Calculated properties

Calculations on CaScCu2Ga2(11-20) surface (space group P-3m1) (d_slab = 6.4 Å) with r²SCAN+D3(BJ)-ATM yield a vacuum work function of 4.05 eV.

Calculations on double perovskite Ba2YMoO6 with HISS yield a DOS near EF (about ±0.4 eV) of 0.323 states/eV per atom.

With DFT (PBEsol), we obtain for a (100) film of Ca6GaAl (about 13 Å thick ({110} on the underlying tetragonal axes)) a DOS near EF (about ±0.2 eV) of 0.901 states/eV per atom.

With r2SCAN meta-GGA, we obtain for NaLiTa2S4(11-20) surface (space group P-3m1) (d_slab = 8.3 Å) a calculated minimum direct energy gap of 0.309 eV.

Calculations on Ag2HgGeS2Se2 (space group Fmm2) with PET-MAD-S 1.6 (machine-learned potential) yield a lowest zone-centre optic mode frequency (negative when imaginary) of 15.12 cm^-1.

With r2SCAN meta-GGA, we obtain for neutral interstitial phosphorus in Ga5AlP2As4 (space group P3m1) (36-atom supercell, elemental reference states) an energy of formation of 3.04 eV.

Calculations on phosphorus substituting for selenium (site 1 of 3) in Cd5HgSe3Te3 (space group P3m1) (on 1 of 9 sublattice sites) with MS-PBEl yield a calculated energy separation between the highest filled and lowest empty states of 0.000 eV.

Calculations on the neutral barium vacancy in Ba4SrB3N6 (space group Im-3m) (28-atom supercell, elemental reference states) with r2SCAN meta-GGA yield an energy of formation of -0.35 eV.

Calculations on Na3LiWO5 (space group P-1) with r2SCAN meta-GGA yield a ΔEf of -2.23 eV atom⁻¹.

With SOGGA, we obtain for Mg3RhCu2In3(10-10) surface (space group P-62m) (d_slab = 6.6 Å) a vacuum work function of 4.13 eV.

Calculations on the neutral barium vacancy in BaRh2Zn2 (space group I4/mmm) (supercell size: 25 atoms) with r2SCAN meta-GGA yield a DOS near EF (about ±0.4 eV) of 0.570 states/eV per atom.

Calculations on the (010) surface of TlCNS (space group Pbcm) (10.0 Å film) with HSE06 hybrid DFT yield an ionisation energy of 6.19 eV.

Calculations on NbPtGe (space group Pnma) with HSE06 hybrid DFT (remark: doubtful: it includes the strain energy of another functional's geometry) yield a ΔEf of -0.69 eV atom⁻¹.

With DFT (PBEsol), we obtain for barium substituting for strontium in SrPd2Al (space group R-3m) (on 1 of 8 sublattice sites) a substitutional energy of 0.15 eV.

Calculations on a (101) film of LaPd4In2 (about 9 Å thick (on the ordered crystal's own axes), with Cd for the outermost In) with r2SCAN meta-GGA yield a vacuum work function of 4.39 eV.

Calculations on InSnSb(11-20) surface (space group P3m1) (d_slab = 6.4 Å) with r2SCAN meta-GGA yield a vacuum work function of 3.98 eV.

With r²SCAN+SOC, we obtain for titanium substituting for zirconium in ZrNb3C3 (space group R3m) (on 1 of 4 sublattice sites) a substitutional energy of -0.13 eV.

With HSE06 hybrid DFT, we obtain for ordered W1.5Mo0.5Cr(101) surface (space group P4/mmm) (d_slab = 5.8 Å) (remark: doubtful: it includes the strain energy of another functional's geometry) a γ_surf of 3.21 J/m2.

Calculations on NiCo2Pt (space group P3m1) with HSE06 hybrid DFT yield a magnetic moment of 1.21 μB/atom.

With r²SCAN+rVV10, we obtain for antimony substituting for tellurium (next to 2 Nb and 1 V) in a sheet of Nb3VTe8 (12.5% Sb substitution) (remark: not the ground state) a DOS near EF (about ±0.4 eV) of 0.524 states/eV per atom, a spin polarisation near the Fermi level of 19.04 %, a total spin magnetic moment of the cell of 2.554 μ_B and a largest local spin magnetic moment μ_spin of 1.878 μ_B.

Calculations on Pu2Ni2Sn(100) surface (space group P4/mbm) (d_slab = 7.0 Å) with DFT (PBEsol) (remark: not the ground state) yield a γ_surf of 1.50 J/m2.

With r2SCAN meta-GGA, we obtain for Ir2PtCuAl8 (space group P422) a DOS near EF (about ±0.4 eV) of 0.402 states/eV per atom.

Calculations on Ta substituting for La in rhombohedral LaGaO3 (space group R-3c) (1 in 8) with DFT (PBEsol) yield a calculated largest spacing between adjacent energy levels near the Fermi level of 3.394 eV and a calculated energy separation between the highest filled and lowest empty states of 0.000 eV. Experimentally, undoped LaGaO3 (orthorhombic perovskite, Pnma) has a band gap of 4.4 eV.

With DFT (PBEsol), we obtain for Ta2CoAl3(10-10) surface (space group P6_3/mmc) (d_slab = 4.4 Å) a DOS near EF (about ±0.2 eV) of 0.865 states/eV per atom, a spin polarisation near the Fermi level of 5.92 % and a largest local spin magnetic moment μ_spin of 0.485 μ_B.